First-principles data

alpha-quartz SiO2 in P3221, no. 154, As–vacancy complex (As_{Si}–v_{Si}), charge 0, spin 1/2, about C1 symmetry, nucleus: As with 4 O at 1.60 to 1.73 Å, part of the defect, 3.85 Å from the atom with the most spin
functional: DD-PBE0 on HSE06 geometries
CQ(⁷⁵As): -144 MHz
Voronoi spin population of the atom: 0.000 electrons

NO surface species on ScSi(010) with Sc and Si in the topmost layer (axis lengths c < a < b)
functional: rev-vdW-DF2
minimum bond length from adsorbed-species nitrogen to surface silicon: 1.78 Å
minimum bond length from adsorbed-species nitrogen to surface scandium: 2.38 Å
minimum bond length from adsorbed-species oxygen to surface scandium: 2.15 Å
N–O bond length in the adsorbate: 1.58 Å

amorphous In-Ga-O with In:Ga = 1:1, Ga atom (bonded to 5 O; to 4 O without the defect; 3.49 Å from the defect) at interstitial H (charge -1; as H on metal; nearest metals In at 1.7 Å, In at 2.0 Å, Ga at 3.2 Å, Ga at 3.5 Å and In at 3.5 Å)
functional: HSE06 on r2SCAN geometries
remark: such values missed their lab check; a learned potential made the glass; usually not the lowest form at this charge; includes a lasting rearrangement of the glass
C_Q(⁷¹Ga): -9.5 MHz

scission of surface-bound CH2CH into surface-bound CH2 and CH on Rh(111)
functional: rev-vdW-DF2
remark: this method missed its lab check
energy barrier for the surface reaction from the adsorbed initial state: 0.88 eV

AlF adsorbed on W(110), 1.14 nm² cell
functional: rev-vdW-DF2
remark: not checked against measurements
average binding energy per adsorbate at 0.9 per nm², with negative meaning bound: -2.65 eV
average binding energy per adsorbate at 7.0 per nm², with negative meaning bound: -3.06 eV
average binding energy per adsorbate at 8.8 per nm², with negative meaning bound: -3.01 eV
average binding energy per adsorbate at 10.5 per nm², with negative meaning bound: -3.00 eV
average binding energy per adsorbate at 11.4 per nm², with negative meaning bound: -2.97 eV
average binding energy per adsorbate at 12.3 per nm², with negative meaning bound: -2.93 eV

gas-phase dissociative electron attachment e⁻ + C6H5Br → Ph⁻ + Br, parent molecule: bromobenzene
functional: PBE0-D3(BJ)//ωB97X-D3(BJ)
remark: not checked against measurements
0 K thermochemical threshold energy: 2.57 eV

BCl3 on 4H-SiC(0001) terminated by one OH group per surface Si atom, coverage 1.02 per nm², intact
functional: r2SCAN+rVV10
remark: not checked against measurements; an idealized termination
energy of adsorption, negative when adsorption is favorable: -0.37 eV

the Σ5 (670)/(9-20)[001] asymmetric tilt grain boundary in fcc Cu
functional: RPBE
remark: not checked against measurements
separation work: 1.90 J/m2

amorphous-phase In2O3, O atom (bonded to 4 In; 3.57 Å from the defect) at interstitial H (charge -1; as a hydroxyl; nearest metals In at 2.6 Å, In at 2.7 Å, In at 2.8 Å, In at 2.9 Å and In at 3.0 Å)
functional: r²SCAN
remark: not checked against measurements; a learned potential made the glass; metals trap two of the electrons, and in HSE06 such forms are almost never as stable as charge +1; includes a lasting rearrangement of the glass; without the cell's charged background, about 0.2 eV higher per unit of positive charge; with the core hole its sign may differ
initial-state O 1s core-level shift (CLS) from the mean O binding energy in the defect-free film: 0.08 eV
initial-state oxygen 1s core-electron binding energy minus that of the same atom without the defect: -0.21 eV

gas-phase dissociative electron attachment e⁻ + TaMeCl2 → TaMeCl + Cl⁻
functional: ωB97M-V//ωB97X-D3(BJ)
remark: not checked against measurements; a ground state's spin is unsure
0 K thermochemical threshold energy: 1.57 eV

cleavage of adsorbed SiI3OCH(CH3)2 into adsorbed SiI2OCH(CH3)2 and one I adatom on the Si-terminated (021) face of TiSi2 in the C49 structure (lattice constants ordered a < c < b)
functional: harmonic transition-state theory on optB88-vdW//rev-vdW-DF2
remark: the same calculation in rev-vdW-DF2 missed its lab check on barriers
log10 kf(200 °C) in s⁻¹: 12.3
log10 kf(300 °C) in s⁻¹: 12.3
log10 kf(400 °C) in s⁻¹: 12.4
log10 of the reverse reaction rate per site in s⁻¹ at unit coverages and 300 °C: 0.3
log10 of the probability of reaction per surface impingement from the gas at 300 °C: 0.0

polar Pca2₁ phase of HfO2 with 9.38 cat.% Sc and 9.38 cat.% P, stress-free, one quasi-random Hf26Sc3P3O64 cell, single domain, axis 1 the long one and 3 along the polarization as counted from fluorite
functional: LDA
remark: not checked against measurements; functionals disagree widely
piezoelectric tensor component e33: -0.43 C/m²

SiH2Cl adsorbed on Si-terminated CoSi2(111) with 16.1 × 10¹⁴ atoms/cm² of predeposited Si, 1.12 nm² cell
functional: RPBE//rev-vdW-DF2
remark: the same calculation in rev-vdW-DF2 missed its lab check on clean surfaces
formation energy relative to SiH4(g), HCl(g) and H2(g): -0.95 eV
change in adsorption energy relative to the clean surface (positive = weaker binding): 0.14 eV

bare Mo(110), C atom (bonded to H and 2 C; one of 2 alike) of intact adsorbed RuCp2, coverage 0.89 per nm²
functional: RPBE ΔSCF on r2SCAN+rVV10 geometries
remark: its lab check passed, but had no case like this; partly dissociated, with a bond stretched by over 18%
C 1s XPS peak position on a Fermi-referenced binding-energy scale calibrated with one measured line: 283.89 eV

In2O3:Hf (Ia-3, [Hf] = 9.5×10²⁰ cm⁻³, 3.12% of In sites), periodic array of neutral dopants, site beside 6 O, at the undoped r2SCAN lattice, site symmetry 2, no spin-orbit coupling
functional: TASK on r2SCAN geometries
remark: the same calculation in HSE06 missed its lab check; another form is close in energy, and other methods may prefer it
absorption-edge blueshift of the pristine host in the rigid-band approximation (RBA) at equivalent electron doping: 1.128 eV
optical mass for the same number of electrons added to the frozen bands of the undoped host: 0.397 m_e
bare plasma energy for the same number of electrons in the rigid bands of the undoped host: 1.82 eV

the gas-phase reaction Zr(NMe2)4(thf) → Zr(NMe2)4 + THF, thf: tetrahydrofuran
functional: ωB97M(2)//PBE0-D3(BJ)
remark: not checked against measurements
enthalpy of bond dissociation at 298 K: 54.2 kJ/mol